formula; system; method; remark; transition-state destabilisation relative to the clean surface, both energies referenced to the gas (positive = less stable) [eV]
reaction Ru(Me-amd)2(CO)2* → Ru(Me-amd)(CO)2* + Me-amd* on Ru(0001) precovered with 1.3 Me-amd per nm²; 1.59 nm² cell, Me-amd: N,N'-dimethylacetamidinate; r2SCAN+rVV10//rev-vdW-DF2; "the same calculation in rev-vdW-DF2 missed its lab check on clean surfaces' barriers; the search may have missed a lower arrangement of the layer; the clean surface was searched harder than the layer; it binds differently on the clean surface"; 0.57
MoO2(acac)2* → MoO(acac)2* + O* on the Mo(321) surface carrying 5.4 adsorbed Al per nm²; 1.67 nm² cell, acac: acetylacetonate; rev-vdW-DF2; "this method missed its lab check on clean surfaces' barriers; the clean surface was searched harder than the layer"; 1.39
the reaction SiH3CH3* → SiH2CH3* + H* on Si-terminated MnP-type RhSi(011) (axes b < a < c) precovered with 8.8 CH3 per nm²; 1.58 nm² cell; rev-vdW-DF2; "this method missed its lab check on clean surfaces' barriers; the layer has a lower arrangement that the search missed; the barrier may be too high, as the path starts above the reactants' lowest state; counts from the reactant's rearranged layer; the top may be too high, as its layer is in a higher form than the reactant's; the search may have missed a lower arrangement of the layer; it binds differently on the clean surface"; 1.43
the reaction Ta(CH3)3Cl2* → Ta(CH3)2Cl2* + CH3* on Si-terminated TaSi2(10-12) precovered with 3.9 N(CH3)2 per nm²; 1.53 nm² cell; RPBE//rev-vdW-DF2; "the layer rearranges into a higher form than its reference, and a lower one may exist; getting through the layer probably has a higher barrier; it binds differently on the clean surface"; 3.93
reaction Ni(iPr-amd)2* → Ni(iPr-amd)* + iPr-amd* on Al/Ni-terminated NiAl(110) precovered with 4.9 C2H5 per nm²; 1.64 nm² cell, iPr-amd: N,N'-diisopropylacetamidinate; r2SCAN+rVV10//rev-vdW-DF2; "the same calculation in rev-vdW-DF2 missed its lab check on clean surfaces' barriers; the barrier may be too high, as the path starts above the reactants' lowest state; the clean surface was searched harder than the layer; it binds differently on the clean surface"; 4.17
surface CoH(PF3)4 splitting into CoH(PF3)3 and PF3, all adsorbed, on Co/Si-terminated CoSi(100) precovered with 2.6 N(CH3)2 per nm²; 1.56 nm² cell; optB88-vdW//rev-vdW-DF2; "the same calculation in rev-vdW-DF2 missed its lab check on clean surfaces' barriers; only an estimate, as no saddle converged; the clean surface's value is doubtful"; 0.50
reaction HCOOH* → HCO* + OH* on Ir(211) precovered with 1.6 hfac per nm²; 1.82 nm² cell, hfac: hexafluoroacetylacetonate; rev-vdW-DF2; "this method missed its lab check on clean surfaces' barriers; the barrier may be too high, as the path starts above the reactants' lowest state; the clean surface's cell may differ in width"; 0.14
elementary step SiCl4(ads) → SiCl3(ads) + Cl(ads) on Ni-terminated δ-Ni2Si(100) (cell axes b < a < c) at Ni precoverage of 22.9 nm⁻²; 1.05 nm² cell; rev-vdW-DF2; "this method missed its lab check on clean surfaces' barriers; the saddle is mainly another motion than the bond's breaking; the clean surface's value is doubtful; further bonds break past the saddle"; -0.29
Ti(C6H6)2* → Ti(C6H6)* + C6H6* on silicon-terminated C54-TiSi2(111) with 13.2 preadsorbed H/nm²; 1.82 nm² cell; rev-vdW-DF2; "this method missed its lab check on clean surfaces' barriers; the layer has a lower arrangement that the search missed; the surface itself rearranges; counts from the reactant's rearranged layer; the search may have missed a lower arrangement of the layer; may include a further rebuilding of the surface; DFT didn't follow the whole path; the saddle is mainly another motion than the bond's breaking; it binds differently on the clean surface; the clean surface's value is doubtful"; 0.14
the reaction CCHCH2CCCHCHC* → CCH2CHC* + CCHCHC* on Rh(211) precovered with 5.6 O per nm²; 1.07 nm² cell; rev-vdW-DF2; "this method missed its lab check on clean surfaces' barriers; the barrier may be too high, as the path starts above the reactants' lowest state; the saddle has no imaginary mode on a rigid slab; the surface itself rearranges; the layer rearranges into a higher form than its reference, and a lower one may exist; the search may have missed a lower arrangement of the layer"; 1.37
SiH3CH3* dissociation into SiH2CH3* and H* on Si-terminated Mo3Si(110) with 17.7 preadsorbed F atoms per nm²; 1.35 nm² cell; optB88-vdW//rev-vdW-DF2; "the same calculation in rev-vdW-DF2 missed its lab check on clean surfaces' barriers; the surface itself rearranges; the layer rearranges into a higher form than its reference, and a lower one may exist; it binds differently on the clean surface"; 3.18
reaction Co(EtCp)2* → Co(cyclo[C(CHCH3)CHCHCHCH])(EtCp)* + H* on Si-terminated CoSi2(111) precovered with 8.1 H per nm²; 1.49 nm² cell; r2SCAN+rVV10//rev-vdW-DF2; "the same calculation in rev-vdW-DF2 missed its lab check on clean surfaces' barriers; the layer has a lower arrangement that the search missed; it binds differently on the clean surface"; 0.48
reaction RuH2(PF3)4* → RuH2(PF3)3* + PF3* on Al-terminated RuAl(100) precovered with 1.9 CH3CH(CH2)CH3 per nm²; 1.61 nm² cell; r2SCAN+rVV10//rev-vdW-DF2; "the same calculation in rev-vdW-DF2 missed its lab check on clean surfaces' barriers; the clean surface's value is doubtful; further bonds break past the saddle"; 0.18